Simulation summary

* HfAgZn in P-6m2: HSE06 (remark: doubtful: it includes the strain energy of another functional's geometry) energy of formation -0.04 eV per atom